HSE06 on r2SCAN geometries gives a Zn atom (neighbours O at 1.88, 1.89 and 1.91 Å; nearest metal Ga at 3.02 Å; 2.06 Å from the defect) at an O vacancy (charge +1; the missing O was bonded to 2 Ga and 1 Zn; nearest metals Ga at 1.8 Å, Zn at 2.1 Å, Ga at 2.5 Å, In at 3.4 Å and In at 3.7 Å) in InGaZnO4 (amorphous, low density, 5.24 g/cm³) (remark: a learned potential made the glass; this form is never the stable one in HSE06) a net s spin on the atom (in its PAW sphere) of 0.002 electrons, a net p spin on the atom (in its PAW sphere) of 0.011 electrons and a net d spin on the atom (in its PAW sphere) of 0.012 electrons.